Calculated properties

crystal & theory & result \\
\hline
gas-phase abstraction TiCpCl3 + H → TiCpCl2 + HCl & ωB97X-D3(BJ) & Hirshfeld atomic charge of titanium in product 1 0.36 e; distance between the newly bonded H and Cl atoms in the second product 1.28 angstrom; Mayer bond order of the second product's new hydrogen–chlorine bond 0.99 \\
the gas-phase abstraction TiI4 + CH3 → TiI3 + CH3I & ωB97X-D3(BJ) & Hirshfeld atomic charge of titanium in product 1 0.28 e; distance between the newly bonded C and I atoms in the second product 2.12 angstrom; Mayer bond order of the second product's new carbon–iodine bond 1.05; C Hirshfeld charge (product 2) -0.12 e \\